Simulation summary

Formula	Symmetry	System	Method	Remark	Result
hydrogenated amorphous silicon carbonitride (SiCN:H) with 21% H (modelled as Si46N32C26H28)	-	one Ne atom, at one cell's lowest site, centred 2.6 Å from the nearest atom of the undisturbed glass, closest contact Ne to H 2.61 Å	rev-vdW-DF2 on r²SCAN+rVV10 geometries	not checked against measurements; the glass is a bond-switching model	solution energy (relative to the free gas, negative if bound) -0.10 eV
VN (vanadium(III) nitride)	P-6m2	Co-on-N substitution (Co_N)	RPBE on r²SCAN geometries	not checked against measurements	defect formation energy of dissolved Co, chemical potentials set by bulk Co and N2 6.66 eV
Ti2AlC	P6_3/mmc	O at a vacancy trap on the C sublattice, O next to 6 Ti, including the vacancy's formation, O taken from O2 gas, removed C referred to the pure element	PBEsol on rescaled r²SCAN geometries	not checked against measurements	solution energy without ZPE correction -3.77 eV; heat of solution with the ZPE correction calculated in r2SCAN -3.73 eV
MoSi2	I4/mmm	Ag on Si's site	RPBE on r²SCAN geometries	not checked against measurements; may not be converged with the cell's size	Ag impurity formation energy, referenced to bulk Ag and bulk Si 2.78 eV
Ni3Si	Pm-3m	O trapped at a vacancy of Si, O next to 4 Ni, including the vacancy's formation, O taken from O2 gas, removed Si referred to the pure element	RPBE on rescaled r²SCAN geometries	not checked against measurements	solution energy without ZPE correction 3.36 eV; heat of solution with the ZPE correction calculated in r2SCAN 3.38 eV
BPSG dielectric containing three boron and two phosphorus atoms per 14 silicon atoms (represented by Si28B6P4O75)	-	one N2 molecule, at one cell's lowest site, centred 3.06 Å from the nearest atom of the undisturbed glass, closest contact N to O 3.03 Å	rev-vdW-DF2 on r²SCAN+rVV10 geometries	not checked against measurements; the glass is a bond-switching model	solution energy (relative to the free gas, negative if bound) -0.22 eV
amorphous hydrogenated silicon nitride (SiN:H) with 20 atomic percent hydrogen (simulation cell Si44N62H26)	-	one CO molecule, at one cell's lowest site, centred 2.91 Å from the nearest atom of the undisturbed glass, closest contact C to H 2.39 Å	rev-vdW-DF2 on r²SCAN+rVV10 geometries	not checked against measurements; the glass is a bond-switching model; for the intact gas, which may also react with the glass	solution energy (relative to the free gas, negative if bound) -0.42 eV
methyl-terminated OSG (SiCOH) with Me/Si ≈ 0.33 (Si30C10O55H30 cell)	-	one NH3 molecule, at one cell's lowest site, centred 2.22 Å from the nearest atom of the undisturbed glass, closest contact N to Si 2.01 Å	PBE0-D3(BJ) on r²SCAN+rVV10 geometries	not checked against measurements; the glass is a bond-switching model	solution energy (relative to the free gas, negative if bound) -0.36 eV